Simulation summary

At the r²SCAN+rVV10 shifted to the HSE06 gap level, SnGaO₂Cl (P2₁/m) shows a refractive index approximately perpendicular to (001) at a wavelength of 589 nm of 1.95, a refractive index for 589 nm light polarised at an angle of 3° to the a-axis of 1.96 and a nb(589 nm) of 1.97.
According to DFT (r2SCAN), Zn₆PtRhBa₂ (Fm3̄m) has a highest-frequency Zn NQR line of 12.4 MHz.